Q: What does PBEsol + Landauer transport give for ruthenium at a Σ13 (431)[-111] symmetrical tilt grain boundary in body-centered cubic molybdenum (replacing Mo, 0.99 solute atoms per nm²) (remark: the same calculation in r2SCAN missed its lab check on pure metals' clean boundaries; may not be converged)?
A: The specific resistance added to the clean boundary's is 0.016 fΩ m², the specific resistance is 0.787 fΩ m², the mean electron reflection probability is 49.1 % and the Landauer conductance per area is 0.6245 ×10¹⁵ S/m².

Q: What does PBEsol + Landauer transport give for interstitially dissolved carbon at the asymmetric 86° boundary between (8 -9 1 5) and (4 -3 -1 -15) facing planes in hcp ruthenium (MLIP stability rank 8/84 (rank 1 most stable), solute coverage 0.97 atoms/nm²) (remark: the same calculation in r2SCAN missed its lab check on pure metals' clean boundaries)?
A: The specific resistance added to the clean boundary's is 0.013 fΩ m², the specific resistance is 0.828 fΩ m², the mean electron reflection probability (incident from the (8 -9 1 5) grain) is 54.6 %, the mean electron reflection probability (incident from the (4 -3 -1 -15) grain) is 60.4 % and the Landauer conductance per area is 0.6939 ×10¹⁵ S/m².

Q: What does r2SCAN + Landauer transport give for the Cl-decorated Σ13 [001](510) symmetrical tilt boundary in fcc copper (replacing Cu, 1.02 solute atoms per nm²) (remark: this method missed its lab check on pure metals' clean boundaries; may not be converged)?
A: The specific resistance added to the clean boundary's is 0.137 fΩ m², the specific resistance is 0.249 fΩ m², the mean electron reflection probability is 21.9 % and the Landauer conductance per area is 0.8814 ×10¹⁵ S/m².